Formula  System  Method  Remark  Log10 of the rate constant of the reaction from the adsorbed state in s⁻¹ (250 °C)
Si(100)-(2×1), with one OH and one H on each dimer, and every OH on the same side of the row  reaction O-H* + HfCp(NMe2)3 → O-Hf(NMe2)3* + CpH (HfCp(NMe2)3 = (cyclopentadienyl)tris(dimethylamido)hafnium), 1.18 nm² cell, gas at 10 Pa  transition-state theory on rev-vdW-DF2//r²SCAN+rVV10  this method missed its lab check on sticking probabilities; a higher saddle may lie on the way; a lower path may exist; with estimated vibrations  4.9
a-SiO₂ (4.1 OH/nm²)  reaction O-[C5H10F3Si]* + Ru(EtCp)2 → O-Ru(EtCp)* + [C5H10F3Si]EtCp (Ru(EtCp)2 = bis(ethylcyclopentadienyl)ruthenium) at a full inhibitor layer of (dimethylamino)dimethyl(3,3,3-trifluoropropyl)silane (bound by SiMe2(C2H4CF3)(NMe2) + H* → SiC5H10F3* + C2H7N; 2.1 per nm²), A = 1.45 nm², P = 10 Pa  transition-state theory on rev-vdW-DF2//r²SCAN+rVV10  not checked against measurements; a higher saddle may lie on the way; one patch of a glass that a learned potential made; the slab has a lower form; with estimated vibrations  -22.0